First-principles data

ωB97M-V//ωB97X-D3(BJ) run on the gas-phase dissociation MoOCl(OEt)⁺ → MoOCl + OEt⁺ (rearranged) (remark: not checked against measurements) finished: dissociation energy at 0 K = 2.17 eV
rev-vdW-DF2 run on GaN(0001) with H2O on one quarter of the topmost Ga atoms and OH on all the others, band of the wag of OH2 bonded to Ga (mixed with the bend of OH bonded to Ga; the lower in wavenumber of 2 such; one mode per cell), 1.0 nm² supercell (remark: the slab has an unscreened polarization field) finished: harmonic wavenumber = 1002 cm-1